According to r²SCAN+rVV10, amorphous In40Ga32Sn28 oxide (remark: a learned potential made the glass) has a density of 6.296 g cm⁻³, an elastic modulus of 108.547 GPa, an average cation coordination number of 5.372, an average distance between bonded atoms of 2.053 Å and an energy of formation ΔEf of -1.839 eV atom⁻¹.